First-principles data

GdNi4P2 (gadolinium nickel phosphide) (No. 136), (1 0 0)-oriented surface, Ni-terminated, with Ni and P beneath and, on the other side, Gd-terminated, with Ni beneath by r2SCAN → average surface energy 1.96 J/m², average tensile surface stress (τ11 + τ22)/2 1.3 N/m